Within r2SCAN ΔSCF on r2SCAN+rVV10 geometries, a surface Si atom (bonded to H and 2 Si, and to C of the adsorbate; 0.1 Å above the adsorbate-free surface's top heavy atom; one of 2 alike) beside reacted C2H2 (inserted into a surface Si-Si bond) on H–Si(100)(2×1) with one Si–H bond per dimer atom (adsorbate coverage of 0.85 per nm²) (remark: other products may be lower) is found to have an EB(Si 2p3/2) (adsorbate-free surface E_vac = 0, calibrated to one experimental line) of 104.32 eV, a Si 2p3/2 BE shift from the substrate signal of 0.47 eV, an initial-state contribution to the substrate-referenced silicon 2p3/2 binding-energy shift of -0.05 eV and a core-hole screening contribution to the Si 2p3/2 BE shift relative to the substrate signal of 0.52 eV.